Computed values

vdW-DF3-opt1 predicts that B₂Al₄AsSb₅ (P3m1) has a calculated Eg of 0.0 eV.

LDA gives FeIrRh₃ (Cm) (remark: not the ground state) a calculated Eg of 0.0 eV.

PBEsol+DMFT gives InMnGaF₆ (P312) (+3% biaxial strain in (0001), no Poisson relaxation) a calculated Eg of 4.3 eV.

LDA (VWN) gives Sb₄Te₄SeS (P2/m) a calculated Eg of 0.0 eV.

LDA+U+SOC gives LaSH (P6₃/mmc) a calculated Eg of 1.9 eV.

HSE06+D3(BJ) predicts that In₃Te₄ (R3̄m) (uniaxial [11̄00] strain of +0.75%) has a calculated Eg of 0.0 eV.

HSEsol predicts that ThCr2Si2-type GdIr₂Si₂ ((001) plane strained biaxially by -2%) has a calculated Eg of 0.0 eV.

LDA gives Mg₃Ga (I4/mmm) a calculated Eg of 0.0 eV.

HSE06+D3(BJ) predicts that CoPO₄ (C2/m) has a calculated Eg of 4.4 eV.

LAK predicts that PtIn₂ (Fm3̄m) has a calculated Eg of 0.0 eV.

PBE0-1/3 predicts that zinc-blende SiGe (F-43m) has a calculated Eg of 2.2 eV. Experiment gives Si0.5Ge0.5 (alloy, amorphous) an optical gap of 1.45 eV (film, hydrogenated a-Si,Ge:H, about 50 at.% Ge, glow discharge, Tauc plot).

MS-B86bl gives ZnAgAsO4 (Cmcm) a calculated Eg of 0.8 eV.

r2SCAN0 predicts that Mg₂Cd₄S₃Se₃ (P3m1) ((0001) plane strained biaxially by +1%) has a calculated Eg of 3.0 eV.

HSE12 gives MnRh2Ga (Fm-3m) a calculated Eg of 0.0 eV.

HSE06 gives RhAl₃ (P4/nmm) a calculated Eg of 0.0 eV.

LDA gives SrNi₂Ge (P6₃/mmc) a calculated Eg of 0.0 eV.